{"compound": "GeCl4 adsorbed on Si(100)-(2×1) with one OH and one H per dimer, all OH on the same side of the row", "system": "adsorbed as the whole molecule, 0.85 per square nanometre", "method": "rev-vdW-DF2//r2SCAN+rVV10", "remark": "not checked against measurements; the clean slab may have lower forms; at best metastable, as a reacted form is lower in r2SCAN+rVV10", "adsorption energy (negative if bound) [eV]": -0.37}
{"compound": "WCl5 on substrate-free monolayer h-BN", "system": "adsorbed as the whole molecule, 0.74 per square nanometre", "method": "r2SCAN+rVV10", "remark": "not checked against measurements", "adsorption energy (negative if bound) [eV]": -0.45}